According to DFT-LDA, SnGe2Si5 (Amm2) has a mixing enthalpy with respect to Amm2 Ge$_3$Si$_5$ and Amm2 Sn$_3$Si$_5$ of 11.96 meV/atom.